Compound, System, Functional, Remark, Binding energy to the surface (negative if bound) [eV], "E_ads − E_ads(clean surface), positive if weaker [eV]"
atomic Cl adsorbed on Si-terminated tetragonal MoSi2(112) precovered with 12.1 O per nm², 1.24 nm² cell, optB88-vdW//rev-vdW-DF2, the same calculation in rev-vdW-DF2 missed its lab check on clean surfaces; the surface itself rearranges; the layer has a lower arrangement that the search missed; may include a further rebuilding of the surface, -3.48, 0.28